## ScAgGa in P-62m
r2SCAN meta-GGA results
energy of formation: -0.43 eV/atom

## Zr3MoC4 in I4/mmm
r2SCAN meta-GGA results
energy of formation: -0.76 eV/atom

## Ca7Bi3O2 in I4/mmm
vdW-DF-C09 results
energy of formation: -1.75 eV/atom

## SrAuGa6 in P4/mmm
optB88-vdW results
energy of formation: -0.37 eV/atom

## RhCo3Ag2 in Amm2
HSE06 hybrid DFT results
energy of formation: 0.06 eV/atom

## iron distannide (FeSn2) in Fmmm
SevenNet-0 (machine-learned potential) results
energy of formation: -0.04 eV/atom

## Sc2CI2 in R-3m, initial structure: R-3m
r2SCAN+D3(BJ) results
energy of formation: -1.28 eV/atom

## In5Al3P4Sb4 in R3m
r2SCAN+rVV10+SOC results
remark: doubtful: it includes the strain energy of another functional's geometry
energy of formation: -0.27 eV/atom

## cobalt digermanide (CoGe2) in C2/m
optB86b-vdW results
remark: doubtful: it includes the strain energy of another functional's geometry
energy of formation: -0.14 eV/atom

## C4H6Cl10Ge4 in P-1
r2SCAN+D3(BJ) results
energy of formation: -0.65 eV/atom

## Rh6FeIr in P-3m1
DFT (PBEsol) results
energy of formation: -0.01 eV/atom

## C27H20OSe2 in P-1
r2SCAN meta-GGA results
remark: doubtful: it includes the strain energy of another functional's geometry
energy of formation: -0.04 eV/atom

## TaNb2WTe8 in P-6m2
r2SCAN+rVV10 results
energy of formation: -0.37 eV/atom

## Fe2Co2Al7 in C2/m
MACE-MPA-0 (machine-learned potential) results
energy of formation: -0.39 eV/atom

## Ge5S2SeTe2 in C2/m
OFR2 results
remark: doubtful: it includes the strain energy of another functional's geometry
energy of formation: -0.10 eV/atom

## FeAu4PdSb in P4/mmm
MACE-MPA-0 (machine-learned potential) results
remark: not the ground state
energy of formation: 0.04 eV/atom

## Li4IrAuIn2 in P-6m2
r2SCAN+SOC results
energy of formation: -0.32 eV/atom

## BaBiPO6 in P312
r2SCAN meta-GGA results
energy of formation: -1.96 eV/atom

## CaRuC in P4/nmm
DFT-LDA results
remark: doubtful: it includes the strain energy of another functional's geometry
energy of formation: 0.07 eV/atom

## LuScP2 in R-3m
DFT (PBEsol) results
energy of formation: -1.57 eV/atom

## C2ZnN2Se2 in P21/c
r2SCAN+D3(BJ)-ATM results
energy of formation: 0.20 eV/atom

## Ti7Ru in I4/mmm
MACE-MPA-0 (machine-learned potential) results
energy of formation: -0.13 eV/atom

## Pt7Si in Fm-3m
PET-OMat-S (machine-learned potential) results
energy of formation: -0.16 eV/atom

## Pb3HgS4 in P4/mmm
revTPSS results
energy of formation: -0.38 eV/atom